Computed values

Within r²SCAN+rVV10, LaPS4 [P21/m] is found to have an effective mass of holes in the b direction of 1.9 mₑ, a m_h* (19° from c) of 2.1 mₑ and a hole mass 19° off the bc-plane normal of 17 mₑ.
C10H18O4S2 [P21/c, monoclinic] was studied in r²SCAN+rVV10, where its m_h* (3° from c) equals 2.8 mₑ, its effective mass of holes in the b direction equals 13 mₑ and its hole mass 3° off the bc-plane normal equals 28 mₑ.